Computed values

| Formula | Symmetry | Case | Theory | Formation energy from the elements [eV/atom] |
|---|---|---|---|---|
| Sr2CuSiI | P63/mmc | - | r2SCAN+rVV10 | -0.97 |
| K6Li4Ba5Mg5H30 | I-4 | - | r²SCAN | -0.43 |
| zinc beryllium telluride (ZnBeTe2) | R3m | - | HSE06+D3 | -0.45 |
| Cs2SbOF5 | Cm | - | r2SCAN+rVV10 | -2.71 |
| silver zinc titanium sulfide (Ag2ZnTiS4) | I-4 | - | HSE06 | -0.81 |
| Rb5Ag42 | P4/mmm | - | r2SCAN+rVV10 | 0.03 |
| FeNiSb | P-62m | - | PBEsol | 0.00 |
| strontium nickel oxide (SrNiO2) | P21/c | no spin | r²SCAN | -2.06 |
| LiSrCdInSe4 | I-4 | - | r²SCAN | -1.24 |
| titanium nitride (Ti22N29) | C2/m | - | r²SCAN | -1.64 |
| AgVOF4 | P21/c | - | r²SCAN | -2.47 |
| NaSbO2(OH)2 | C2/c | - | r2SCAN+rVV10 | -1.54 |